bare NiAl(110) surface, ordered monolayer of the phosphonic acid C12H27O3P (R-PO(OH)2 → RPO3* + H2, R = dodecyl) by BEEF-vdW on rev-vdW-DF2 geometries (remark: this kind of calculation missed its lab check; at one density or more, the molecules pull a cation off the surface, and may etch it) => packing density with the lowest energy per molecule (out of 3.46 and 4.33) 3.46 molecules/nm²
bare Ta(110) substrate, ordered monolayer of the phosphonic acid C11H26NO3P (R-PO(OH)2 → RPO3H* + ½ H2, R = 11-aminoundecyl) by r²SCAN+rVV10 on rev-vdW-DF2 geometries (remark: this kind of calculation missed its lab check) => packing density with the lowest energy per molecule (out of 3.72, 4.35 and 5.21) 3.72 molecules/nm²
bare Cu(100) substrate, ordered monolayer of the alcohol C10H5F17O (R-OH → RO* + ½ H2, R = 1H,1H,2H,2H-perfluorodecyl) by rev-vdW-DF2 (remark: this kind of calculation missed its lab check) => packing density with the lowest energy per molecule (out of 2.25, 2.63 and 3.16) 2.63 molecules/nm²
bare TiC(100) surface, ordered monolayer of the phosphonic acid C12H27O3P (R-PO(OH)2 → RPO3H* + ½ H2, R = dodecyl) by r²SCAN+rVV10 on rev-vdW-DF2 geometries (remark: this kind of calculation missed its lab check) => packing density with the lowest energy per molecule (out of 3.06, 3.57 and 4.29) 3.57 molecules/nm²
bare Al(111) substrate, ordered monolayer of the thiol C12H26S (R-SH → RS* + ½ H2, R = dodecyl) by r²SCAN+rVV10 on rev-vdW-DF2 geometries (remark: this kind of calculation missed its lab check) => packing density with the lowest energy per molecule (out of 3.63, 4.15 and 4.84) 3.63 molecules/nm²
bare RuAl(110) surface, ordered monolayer of the alcohol C8H18O (R-OH → RO* + ½ H2, R = octyl) by optB88-vdW on rev-vdW-DF2 geometries (remark: this kind of calculation missed its lab check; r2SCAN+rVV10's magnetism here may be an artefact) => packing density with the lowest energy per molecule (out of 3.19, 3.99 and 5.32) 3.99 molecules/nm²
bare hexagonal La2O3(0001), ordered monolayer of the amine C8H19N (R-NH2 → RNH2*, R = octyl) by optB88-vdW on rev-vdW-DF2 geometries (remark: this kind of calculation missed its lab check) => packing density with the lowest energy per molecule (out of 2.99, 3.74 and 4.99) 3.74 molecules/nm²
bare GaN(10-10) surface, ordered monolayer of the alcohol C18H38O (R-OH → RO* + H*, R = octadecyl, H* on a surface anion) by rev-vdW-DF2 (remark: this kind of calculation missed its lab check) => packing density with the lowest energy per molecule (out of 2.43, 3.04 and 4.06) 4.06 molecules/nm²
bare Mo(110), ordered monolayer of the thiol C6HF5S (R-SH → RS* + ½ H2, R = pentafluorophenyl) by BEEF-vdW on rev-vdW-DF2 geometries (remark: this kind of calculation missed its lab check; at one density or more, a packing with broken molecules is lower, so the layer may not last) => packing density with the lowest energy per molecule (out of 2.86, 3.58 and 4.09) 3.58 molecules/nm²
bare ZrN(100) surface, ordered monolayer of the carboxylic acid C5H10O2 (R-COOH → RCOO* + ½ H2, R = butyl) by rev-vdW-DF2 (remark: this kind of calculation missed its lab check) => packing density with the lowest energy per molecule (out of 3.18, 3.82 and 4.77) 3.18 molecules/nm²
bare θ-TaN(0001), ending in Ta, ordered monolayer of the amine C12H27N (R-NH2 → RNH2*, R = dodecyl) by r²SCAN+rVV10 on rev-vdW-DF2 geometries (remark: this kind of calculation missed its lab check) => packing density with the lowest energy per molecule (out of 3.84, 4.48 and 5.38) 3.84 molecules/nm²
bare Pt(111) substrate, ordered monolayer of the phosphonic acid C6H2F5O3P (R-PO(OH)2 → RPO3H* + ½ H2, R = pentafluorophenyl) by rev-vdW-DF2 (remark: this kind of calculation missed its lab check; at one density or more, includes a rearrangement of the surface) => packing density with the lowest energy per molecule (out of 3, 3.75 and 4.28) 3.75 molecules/nm²
adsorbate-free rutile-type SnO2(110), ordered monolayer of the sulfonic acid C6H6O3S (R-SO3H → RSO3* + H*, R = phenyl, H* on a surface anion) by optB88-vdW on rev-vdW-DF2 geometries (remark: this kind of calculation missed its lab check; sensitive to the slab's thickness; at one density or more, not every molecule is bonded to the surface) => packing density with the lowest energy per molecule (out of 2.33, 3.11 and 4.66) 2.33 molecules/nm²
bare Au(111), ordered monolayer of the phosphonic acid C10H6F17O3P (R-PO(OH)2 → RPO3* + H2, R = 1H,1H,2H,2H-perfluorodecyl) by BEEF-vdW on rev-vdW-DF2 geometries (remark: this kind of calculation missed its lab check; without the herringbone reconstruction) => packing density with the lowest energy per molecule (out of 2.29, 2.75 and 3.43) 3.43 molecules/nm²
bare rutile TiO2(110), ordered monolayer of the thiol C2H6S (R-SH → RS* + H*, R = ethyl, H* on a surface anion) by r²SCAN+rVV10 on rev-vdW-DF2 geometries (remark: this kind of calculation missed its lab check; sensitive to the slab's thickness; at one density or more, not every molecule is bonded to the surface; at one density or more, protons moved, so the layer isn't quite the equation's product) => packing density with the lowest energy per molecule (out of 2.61, 3.49 and 5.23) 3.49 molecules/nm²
bare CoSi2(111), ending in a Si-Co-Si trilayer, ordered monolayer of the thiol C6H6S (R-SH → RS* + ½ H2, R = phenyl) by rev-vdW-DF2 (remark: this kind of calculation missed its lab check) => packing density with the lowest energy per molecule (out of 3.28 and 4.1) 3.28 molecules/nm²
bare (001) surface of the monoclinic polymorph of WO3, ordered monolayer of the carboxylic acid C8H8O2 (R-COOH → RCOO* + H*, R = benzyl, H* on a surface anion) by r²SCAN+rVV10 on rev-vdW-DF2 geometries (remark: this kind of calculation missed its lab check; at one density or more, protons moved, so the layer isn't quite the equation's product) => packing density with the lowest energy per molecule (out of 1.84 and 3.69) 3.69 molecules/nm²
bare MgO(100) surface, ordered monolayer of the alcohol C12H26O (R-OH → RO* + H*, R = dodecyl, H* on a surface anion) by optB88-vdW on rev-vdW-DF2 geometries (remark: this kind of calculation missed its lab check; at one density or more, protons moved, so the layer isn't quite the equation's product) => packing density with the lowest energy per molecule (out of 3.25, 3.79 and 4.55) 4.55 molecules/nm²
bare WC(0001), ending in W, ordered monolayer of the carboxylic acid C11H5F17O2 (R-COOH → RCOO* + ½ H2, R = 1H,1H,2H,2H-perfluorodecyl) by r²SCAN+rVV10 on rev-vdW-DF2 geometries (remark: this kind of calculation missed its lab check; at one density or more, a carboxylate has bent over, and binds through its carbon too) => packing density with the lowest energy per molecule (out of 2.28, 2.73 and 3.42) 2.73 molecules/nm²
bare Ag(111), ordered monolayer of the alcohol C12H26O (R-OH → RO* + ½ H2, R = dodecyl) by r²SCAN+rVV10 on rev-vdW-DF2 geometries (remark: this kind of calculation missed its lab check) => packing density with the lowest energy per molecule (out of 3.97, 4.63 and 5.56) 4.63 molecules/nm²
bare (001) surface of the monoclinic polymorph of HfO2, ordered monolayer of the alcohol C10H5F17O (R-OH → RO* + H*, R = 1H,1H,2H,2H-perfluorodecyl, H* on a surface anion) by rev-vdW-DF2 (remark: this kind of calculation missed its lab check; at one density or more, the reference surface relaxed to a lower form) => packing density with the lowest energy per molecule (out of 1.9, 2.53 and 3.79) 1.90 molecules/nm²
bare monoclinic ZrO2(001), ordered monolayer of the alcohol C4H10O (R-OH → RO* + H*, R = butyl, H* on a surface anion) by r²SCAN+rVV10 on rev-vdW-DF2 geometries (remark: this kind of calculation missed its lab check) => packing density with the lowest energy per molecule (out of 2.48 and 3.73) 2.48 molecules/nm²
bare Nb(110) substrate, ordered monolayer of the carboxylic acid C19H38O2 (R-COOH → RCOO* + ½ H2, R = octadecyl) by optB88-vdW on rev-vdW-DF2 geometries (remark: this kind of calculation missed its lab check; at one density or more, a carboxylate has bent over, and binds through its carbon too) => packing density with the lowest energy per molecule (out of 3.72, 4.34 and 5.21) 3.72 molecules/nm²
bare Rh(111) substrate, ordered monolayer of the thiol C11H25NS (R-SH → RS* + ½ H2, R = 11-aminoundecyl) by rev-vdW-DF2 (remark: this kind of calculation missed its lab check) => packing density with the lowest energy per molecule (out of 4.02, 4.6 and 5.36) 4.02 molecules/nm²